Q: What does rev-vdW-DF2 give for Hf(HF)(NH)F2 adsorbed on Hf/N-terminated HfN(100) (remark: some starts fell apart, so it may be short-lived)?
A: The shortest adsorbate-to-substrate Hf–N bond distance is 2.09 angstrom, the shortest bond between an Hf atom of the adsorbate and an Hf atom of the surface is 3.08 angstrom, the shortest adsorbate-to-substrate F–Hf bond distance is 2.16 angstrom, the shortest adsorbate-to-substrate N–Hf bond distance is 2.17 angstrom, the maximum Hf-F bond length within the adsorbate is 2.39 angstrom and the d_F–H of the adsorbed species is 0.97 angstrom.